DFT results

monoclinic CrMg3O48P16V4 in P2, #3 by r2SCAN+U → volume 12.2 Å³/atom
monoclinic O7V3 in C2, #5 by DFT (r2SCAN) (remark: the magnetic order is undecided) → net moment 0.10 μB/atom
hexagonal Ba2H6Mg in P63mc, #186 by r2SCAN+rVV10 → density 3.99 g/cm³, energy above competing phases 8 meV/atom, cohesive energy 2.85 eV/atom
SrFeN2 in P-1 by r2SCAN+rVV10 → shear modulus 29 GPa, Young's modulus 78 GPa